Calculated properties

At the r2SCAN level, AgBiSF₂ (Cmcm, orthorhombic) shows a lattice parameter along the a axis of 3.838 Å and a c-axis length of 7.264 Å.

According to r2SCAN+D3(BJ), I_{S} (site 3 of 3) in ordered MoS₁.₅Se₀.₅ (P6̄m2, hexagonal) (1 in 18) has a lattice parameter along the a axis of 3.210 Å, a c-axis length of 25.43 Å, a mean distance between the dopant and its 3 nearest neighbours of 2.810 Å and a ΔV_atom/V_atom of 2.240 %.

At the r2SCAN level, HfV₂B₆ (P3̄1m, trigonal) shows a lattice parameter along the a axis of 5.266 Å and a c-axis length of 3.202 Å.

At the r2SCAN level, Li₂ZnSi (F4̄3m, cubic) shows a lattice parameter along the a axis of 6.000 Å.

According to r2SCAN, TiCo (Cmcm, orthorhombic) has a lattice parameter along the a axis of 2.943 Å, a lattice parameter b of 17.71 Å, a c-axis length of 4.001 Å, a crystal density of 6.805 g cm⁻³, a mean nearest-neighbour distance of 2.424 Å and a minimum atomic pair distance r_min of 2.387 Å.

According to r2SCAN, Si_{Al} (next to 4 N) in Al₅N₄As (Cm, monoclinic) (1 in 15) has a lattice parameter along the a axis of 5.492 Å, a lattice parameter b of 17.08 Å, a c-axis length of 3.128 Å, a mean distance between the dopant and its 4 nearest neighbours of 1.791 Å and a ΔV_atom/V_atom of -0.412 %.

At the r2SCAN level, Cu_{Rh} (site 1 of 4) in Mg₂Rh₉Zn (P4/mmm, tetragonal) (1 in 36) shows a lattice parameter along the a axis of 3.838 Å, a c-axis length of 11.39 Å, a mean distance between the dopant and its 12 nearest neighbours of 2.660 Å and a ΔV_atom/V_atom of -0.272 %.

According to PBEsol, a (100) film of Ru₃CoAl₄ (about 8 Å thick ({110} on the underlying cubic axes)) has a lattice parameter along the a axis of 4.156 Å, a lattice parameter b of 11.81 Å, a mean nearest-neighbour distance of 2.514 Å and a distance between the outermost atomic planes of 6.279 Å.